| compound | symmetry | theory | calculated least direct gap [eV] |
|---|---|---|---|
| TlBaLuF6 | P-6 | HSE06 | 4.64 |